Crystal; Space group; Method; Result; measured
A-type Y2O3; P-3m1; PET-MAD-S 1.6 (machine-learned potential); "average lattice thermal conductivity at room temperature 5.296 W m⁻¹ K⁻¹; lattice contribution to the thermal conductivity normal to the c axis at room temperature 5.284 W m⁻¹ K⁻¹; lattice thermal conductivity in the c direction at room temperature 5.322 W m⁻¹ K⁻¹; orientation-averaged phonon thermal conductivity at room temperature for isotopically pure material 5.299 W m⁻¹ K⁻¹"; "Y2O3 (Ia-3): thermal conductivity 13 W/(m K) (ceramic, 298 K, laser flash); Y2O3 (bixbyite, Ia-3): thermal conductivity 13.6 W/(m K) (298 K), thermal conductivity 13 W/(m K) (300 K)"
diamond-cubic germanium; Fd-3m; PET-OMAD-S (machine-learned potential); "average lattice thermal conductivity at room temperature 41.64 W m⁻¹ K⁻¹; orientation-averaged phonon thermal conductivity at room temperature for isotopically pure material 45.92 W m⁻¹ K⁻¹"; thermal conductivity 58.6 W/(m K) (diamond)